{"compound": "GaP", "space_group": "F-43m, No. 216", "system": "lattice P atom given an initial recoil energy, 4-fold coordinated by Ga, 144 atoms in the cell, 0 K, knock-on direction ≈3° from [-1-1-1] and 3° from an outward bond vector, Ga atom 2.4 Å ahead and 0.1 Å off that line", "method": "r2SCAN molecular dynamics", "remark": "the pseudopotentials are a few % off in the closest collision", "farthest excursion of the struck atom (after a recoil of 13.1 eV) [Å]": 1.86, "farthest excursion of the struck atom (after a recoil of 14.3 eV) [Å]": 1.93}